{"compound": "α-cristobalite SiO2(101) with 4.9 single silanols per nm²", "system": "C atom (in C10H26MoN3O; bonded to 3 H and N; one of 2 alike) of the adsorbed product of the step O-Mo(NtBu)2(NMe2)* + H2O → O-Mo(NtBu)(NHtBu)(NMe2)(OH)* (earlier: Mo(NtBu)2(NMe2)2 binds at O-H and loses NMe2 as HNMe2), coverage 0.61 per nm²", "method": "r2SCAN ΔSCF on r2SCAN+rVV10 geometries", "remark": "not checked against measurements; the product may have lower forms", "ΔE_B(C 1s) vs. C bonded to 3 H and N in gas-phase Mo(NtBu)2(NMe2)2 [eV]": 0.40, "initial-state part of the C 1s shift (relative to C bonded to 3 H and N in gaseous Mo(NtBu)2(NMe2)2) [eV]": 0.99, "final-state (screening) part of the C 1s shift (relative to C bonded to 3 H and N in gaseous Mo(NtBu)2(NMe2)2) [eV]": -0.59}